1. rhombohedral K2TlAsCl6 [R3, No. 146], +1.6% biaxial strain parallel to (11-20): PBEsol (remark: without LO-TO splitting) maximum zone-center phonon frequency (no LO-TO splitting) 252 cm⁻¹
2. tetragonal AlPS4 [I-4, No. 82]: r2SCAN a-axis length 5.591 angstrom, lattice parameter c 8.709 angstrom, calculated density 2.271 g/cm³, average nearest-neighbor distance ⟨dNN⟩ 2.086 angstrom
3. GaAlInB2N5 [Cm], -1.6% biaxial strain in the (001) plane: r2SCAN energy difference ΔE with respect to the unstrained lattice 6.611 meV atom⁻¹, average in-plane stress (tensile positive) -7.181 GPa
4. monoclinic AlBN2 [Pm, No. 6], at 5 GPa: rev-vdW-DF2 minimum optical phonon frequency ω_min at the Γ point (imaginary modes negative) 280.7 cm⁻¹, average lattice thermal conductivity at 300 K 68.85 W m-1 K-1, orientation-averaged phonon thermal conductivity at 300 K for isotopically pure material 69.58 W m-1 K-1
5. YGa2Ge2 [I4/mmm]: HISS density of states N(E) averaged over approximately EF ± 0.2 eV 0.267 states/eV per atom
6. BaHfBi2 [R-3m]: v2-sregTM density of states N(E) averaged over approximately EF ± 0.2 eV 0.229 states/eV per atom, average electron speed at the Fermi level 5.533 10⁵ m/s
7. tetragonal ZrVSn [I4/mmm, No. 139]: r2SCAN volume per atom 19.6 Å^3/atom
8. Ti2TaW2N5 [P3m1]: r2SCAN+SOC theoretical electronic band gap 0.00 eV
9. trigonal RbCaSbI6 [P312, No. 149]: SG4 (remark: without LO-TO splitting) maximum zone-center phonon frequency (no LO-TO splitting) 189 cm⁻¹
10. Hf2ZnN [R-3m]: r2SCAN (remark: without LO-TO splitting) maximum zone-center phonon frequency (no LO-TO splitting) 528 cm⁻¹
11. trigonal LiIrO2 [P-3m1, No. 164]: SevenNet-l3i5 (machine-learned potential) (remark: doubtful: the cell is unstable against strain in DFT) elastic constant C11 181.3 GPa, elastic constant C12 123.1 GPa, elastic constant C13 46.27 GPa, elastic constant C33 256.9 GPa, elastic constant C44 -2.95 GPa
12. monoclinic ordered Sc3Al0.5Ga0.5Si2 [C2/m, No. 12]: PET-OMat-S (machine-learned potential) polycrystalline shear modulus in the Voigt-Reuss-Hill approximation 57.73 GPa, E_Hill 143.0 GPa, Γ-point frequency of the computational cell's topmost phonon branch 376.1 cm⁻¹, energy of mixing ΔE_mix (reference states: Sc3AlSi2 and Sc3GaSi2, both in space group Immm) -0.564 meV atom⁻¹, ν (Hill average) 0.238, polycrystalline longitudinal sound velocity 6.922 km s⁻¹
13. SnPbSeTe [Pmc21]: HSE06 theoretical electronic band gap 0.67 eV
14. monoclinic Bi2S3 [P2_1/m, No. 11], lattice parameters set to Bi2Se3 values: PBEsol theoretical electronic band gap 1.03 eV; vs measured: unstrained Bi2S3 (Pnma): band gap 1.3 eV (direct)
15. monoclinic BiGaO3 [Cm, No. 8]: HSE06 volume per atom 13.2 Å^3/atom
16. monoclinic SnGe2Te6 [C2/c, No. 15]: HSE06 theoretical smallest direct gap 1.345 eV